Sr2UCoO6 in Fm-3m by PBEsol+U -> magnetic moment per atom 0.30 μB per atom
rhombohedral La₄CuAg₂Ga in R3̄m, No. 166 by SevenNet-l3i5 (machine-learned potential) -> volume per atom 26.9 Å³ per atom